DFT results

DFT (r2SCAN) gives a sheet of Sn2Ge6S3Se5 (remark: doubtful: it relaxed to a cell whose proportions differ from the given one's by over 8%) an ionization energy of 5.0 eV.
optB88-vdW predicts that the ordered Hf₀.₇₅Ti₀.₂₅O₂(001) surface in Immm, orthorhombic (10.1 Å thin film) has an ionization energy of 7.0 eV.
HSEsol predicts that a sheet of GaSe has an ionization energy of 6.3 eV.
DFT-PBEsol predicts that the Cu₃AuO₂(0001) surface in R3̄m, rhombohedral (8.7 Å thin film) has an ionization energy of 5.3 eV.